quartz (SiO2) (#154), Mg_Si–P_Si center, charge 0, spin 1/2, about C1 symmetry, nucleus: O with 1 Si at 1.65 Å and 1 Mg at 1.99 Å, with the most spin
functional: r²SCAN on HSE06 geometries
remark: HSE06, which gave the structure, may spread the hole too far
C_Q(¹⁷O): -9.91 MHz
site spin magnetisation (Voronoi-cell integration): 0.626 electrons

baddeleyite-type HfO2, Ta_i defect, charge +2, spin 1/2, about C1 symmetry, nucleus: O with 1 Ta at 2.12 Å and 4 Hf at 2.13 to 2.44 Å, 2.12 Å from the atom with the most spin
functional: PBEsol on HSE06 geometries
remark: the sign means little, as η is near 1
C_Q(¹⁷O): 1.90 MHz